compound; case; theory; remark; reaction energy for initial slab + free projectile → relaxed slab + outgoing species at rest [eV]
Si(100)-(2×1):F with one F per dimer Si atom; one impact of a neutral 25 eV Ne atom, 0° incidence (along the normal), aimed 0.1 Å from the top Si atom, passing an F 1.5 Å above the top at 0.59 Å and an Si at the top at 0.10 Å, slab temperature 0 K; PBEsol on r2SCAN geometries; "not checked against measurements; one trajectory, not a mean"; 2.94
bare amorphous Al2O3; one impact of a neutral 25 eV Ar atom, θ_in = 0°, aimed 0.1 Å from the topmost atom, here O, along a line 0.10 Å from O in the top level and 1.49 Å from Al 0.5 Å below the top level, surface at 0 K; RPBE on r2SCAN geometries; "not checked against measurements; one trajectory, not a mean; a learned potential made the glass"; 0.80
GaN(0001), with three Cl for every four top Ga atoms; one impact of a neutral 50 eV Ar atom, incident along the normal, on a line that passes 1.65 Å from Cl 1.8 Å above the top and 1.91 Å from Cl 1.8 Å above the top, slab at 0 K; RPBE on r2SCAN geometries; "not checked against measurements; a longer run might end differently; one trajectory, not a mean"; 7.33
pristine (-111) facet of m-HfO2; one impact of a neutral 50 eV Xe atom, 0 K slab, normal-incidence trajectory whose line lies 0.80 Å from O 1.2 Å under the top and 1.59 Å from Hf 1.2 Å under the top; PBEsol on r2SCAN geometries; "not checked against measurements; one trajectory, not a mean"; 5.83
amorphous SiO2 with 2.1 OSiMe3/nm² and 2.1 OH/nm²; one impact of a neutral 25 eV Ar atom, normal incidence, aimed 0.1 Å from the highest Si atom, on a line passing 1.55 Å from an H 1.8 Å above the top and 1.67 Å from an H 1.9 Å above the top, slab at 0 K; r2SCAN+rVV10 on r2SCAN geometries; "not checked against measurements; a longer run might end differently; one trajectory, not a mean; a learned potential made the glass"; 4.03
Cl-covered Si0.5Ge0.5(100)(2×1) (two Cl per dimer, one on each atom); one impact of a neutral 50 eV Kr atom, 0° incidence, line of flight 0.53 Å from Cl located 2.0 Å above the top and 1.22 Å from Ge located at the top, surface temperature 0 K; PBEsol on r2SCAN geometries; "not checked against measurements; the slab is thin for this impact; a longer run might end differently; one trajectory, not a mean"; 4.26
β-Si3N4(0001) with 6.0 OH and 6.0 NH per nm²; one impact of a neutral 50 eV Ar atom, incident along the normal, aimed at a point 0.1 Å from the highest Si atom, on a line that passes 0.96 Å from O 1.2 Å above the top and 1.84 Å from H 1.1 Å above the top, slab at 0 K; RPBE on r2SCAN geometries; "not checked against measurements; one trajectory, not a mean"; 3.38